Computed values

SCAN run on Co3Fe (Pm-3m) finished: D(E) averaged from about 0.2 eV below to about 0.2 eV above EF = 0.579 states/eV per atom, spin polarization near the Fermi level = -57.19 %, highest spin magnetic moment among all atomic sites = 2.858 Bohr magnetons, relative total energy (Cmmm phase taken as zero) = -4.37 meV per atom
DFT-PBEsol run on Ta4NbN5 (Amm2), -3% biaxial strain in the (001) plane finished: D(E) averaged from about 0.2 eV below to about 0.2 eV above EF = 0.064 states/eV per atom, energy relative to the unstrained structure = 53.01 meV per atom, half-trace of the in-plane stress tensor (compression negative) = -27.40 GPa